Re (P6_3/mmc, hexagonal), O bound to a monovacancy, vacancies in equilibrium, under 1 bar each of H2O and H2, if no compound forms / PBEsol on rescaled r2SCAN geometries (remark: not checked against measurements) / log10 of the equilibrium concentration of dissolved O in atoms per host atom at 100 °C -52.6 / log10 of the equilibrium concentration of dissolved O in atoms per host atom at 400 °C -30.0 / log10 of the equilibrium concentration of dissolved O in atoms per host atom at 800 °C -19.4
NV2 (P-31m, trigonal), point defect O_i, under 1 bar each of H2O and H2, if no compound forms / r2SCAN (remark: not checked against measurements; beyond the dilute limit, so only a formal value) / log10 of the equilibrium concentration of dissolved O in atoms per host atom at 100 °C -1.8
AlNTi2 (P6_3/mmc, hexagonal), point defect O_i, under 1 bar of O2, if no compound forms / r2SCAN (remark: not checked against measurements; beyond the dilute limit, so only a formal value) / log10 of the equilibrium concentration of dissolved O in atoms per host atom at 100 °C 45.5 / log10 of the equilibrium concentration of dissolved O in atoms per host atom at 400 °C 22.9 / log10 of the equilibrium concentration of dissolved O in atoms per host atom at 800 °C 12.5